| Formula | Space group | Method | Remark | Formation energy referenced to the Fm-3m phases of LiBr and CsBr [meV per atom] |
|---|---|---|---|---|
| tetragonal ordered Cs0.5Li0.5Br | P4/mmm | DFT-PBEsol | doubtful: the cell and its end members may not have kept one structure | 270.1 |